Computed values

| crystal | symmetry | case | method | cell volume per atom [Å³ per atom] |
|---|---|---|---|---|
| Au3Sb | I4/mmm | - | PET-OMat-S (machine-learned potential) | 19.9 |
| L11 PtCu | R-3m | +3% (11-20) biaxial strain | MS1 | 13.8 |
| KSrZr2O6 | P4/mmm | - | PBEsol | 14.3 |
| Pt4S3O | I-42m | - | r2SCAN | 17.1 |